Computed values

Calculations on Nb2GaN (space group P63/mmc) with DFT (r2SCAN) yield a calculated density of 8.09 g cm⁻³, a cohesive energy of 5.94 eV per atom and a DOS(EF) of 0.213 per eV per atom.
With DFT (r2SCAN), we obtain for CaGeN2 (space group I-42d) a magnetization M of 0.00 μB per atom.
With HSE06 + SOC, we obtain for the In0.4375Ga0.5625As0.9375Sb0.0625–Al0.9375Ga0.0625As0.5Sb0.5 heterointerface on InP(001) a CBM of the second layer relative to the first layer of 0.920 eV, a VBM of the first layer relative to the second layer of 0.108 eV, a calculated Eg(first layer) of 0.539 eV and a calculated Eg(second layer) of 1.57 eV.
With r2SCAN+rVV10, we obtain for CaF2(110)/AgCl(110), fit 3 a work of separation per unit area of 0.742 J/m², a shortest film–substrate distance of 2.42 Å and an interfacial dipole of -2.48 eV.
With r2SCAN+rVV10, we obtain for Fm-3m NbN(100) on P4/mmm BaNb4O6(001) a work of separation per unit area of 1.35 J/m², a shortest film–substrate distance of 2.29 Å and a ΔΦ (film relative to the substrate) of 0.0661 eV.
Calculations on SnS(100)/BeO(10-10) with r2SCAN+rVV10 yield a work of separation per unit area of 0.432 J/m², a shortest film–substrate distance of 2.86 Å and an interfacial dipole of 0.344 eV.
With r2SCAN+rVV10 with HSE06 band edges, we obtain for BeO(11-20) grown on RbCl(110) a VBM of the film relative to the substrate of -0.364 eV and a CBM of the film relative to the substrate of 2.94 eV.
With r2SCAN+rVV10, we obtain for the Au(111)/ζ-Fe2N-structured V2C(111) interface an interface separation energy of 2.83 J/m², a work of adhesion (limited to the metal's work of cohesion) of 2.45 J/m², an equilibrium contact angle of 0 deg and an interfacial distance of 1.55 Å.
Calculations on SrCl2(110)/t-HfO2(100), fit 2 with r2SCAN+rVV10 yield a work of separation per unit area of 1.40 J/m², a shortest film–substrate distance of 2.48 Å and an interfacial dipole of -0.343 eV.
With DFT-PBEsol, we obtain for Be1 Ge2 Hf3 Sc3 (space group P-62m) a calculated density of 8.02 g cm⁻³, a formation energy with respect to competing phases of 125 meV per atom and a DOS(EF) of 1.27 per eV per atom.
Calculations on a Nb1 W9(110) slab (space group Cmmm) with DFT (r2SCAN) yield a specific surface energy of 3.72 J/m².
Calculations on the β-Al0.25Ga1.75O3–β-AlIn0.5Ga0.5O3 heterointerface on β-Ga2O3(001) with a dielectric-dependent hybrid + SOC (remark: this method failed a lab check: barrier for holes) yield a VBM of the first layer relative to the second layer of -0.0639 eV.
With r2SCAN+rVV10 with HSE06 band edges, we obtain for PbTe(100) grown on MgTa2O6(100) a VBM of the film relative to the substrate of 3.91 eV and a CBM of the film relative to the substrate of -0.145 eV.
With r2SCAN+rVV10, we obtain for P-3m1 La2O2S(0001) on P4/nmm LaOBr(001) a work of separation per unit area of 0.266 J/m², a shortest film–substrate distance of 3.15 Å and an interfacial dipole of 0.0800 eV.
Calculations on Na2O(111) grown on Na2HgO2(001) with r2SCAN+rVV10 with HSE06 band edges yield a VBM of the film relative to the substrate of 0.188 eV and a CBM of the film relative to the substrate of 0.989 eV.
Calculations on CaWO4(101)/ZnO(10-10) with r2SCAN+rVV10 yield a work of separation per unit area of 0.954 J/m², a shortest film–substrate distance of 2.00 Å and an interfacial dipole of -1.18 eV.
Calculations on SiO2(100) [P41212] grown on Ca2SnO4(101) with r2SCAN+rVV10 with HSE06 band edges yield a CBM of the film relative to the substrate of 1.30 eV.
With r2SCAN+rVV10, we obtain for Fm-3m Pt(100) on F-43m BN(110) (remark: this method failed a lab check: work of separation) a work of separation per unit area of 1.99 J/m².
Calculations on GaS(0001) grown on In6WO12(12-3-1), fit 2 with r2SCAN+rVV10 with HSE06 band edges yield a VBM of the film relative to the substrate of 1.60 eV and a CBM of the film relative to the substrate of 0.158 eV.
With DFT (r2SCAN), we obtain for Ba7SrPb4Ti4O24 (space group Pmm2) a magnetization M of 0.00 μB per atom.
With r2SCAN+rVV10, we obtain for 1L-MoO3/1L-PdSe2 (remark: unreliable, as it has next to no gap) an E_bind of 11.8 meV/Å^2, an interlayer distance of 2.87 Å and an interfacial dipole of 1.31 eV.
Calculations on the In0.875Ga0.125As–Al0.5Ga0.5As0.5Sb0.5 heterointerface on In0.375Al0.625As(110) with HSE06 + SOC yield a CBM of the second layer relative to the first layer of 0.991 eV, a VBM of the first layer relative to the second layer of -0.0294 eV, a calculated Eg(first layer) of 0.418 eV and a calculated Eg(second layer) of 1.38 eV.
Calculations on a film of TiO(20-1) on SrS(100), fit 2 with r2SCAN+rVV10 with HSE06 band edges (remark: this method failed a lab check: a barrier's change between two metals on one substrate) yield an electron Schottky barrier of 0.548 eV and a hole Schottky barrier of 2.87 eV.
Calculations on Fm-3m NaF(100) on R-3m NaLuS2(0001) with r2SCAN+rVV10 with HSE06 band edges yield a VBM of the film relative to the substrate of -4.05 eV and a CBM of the film relative to the substrate of 1.54 eV.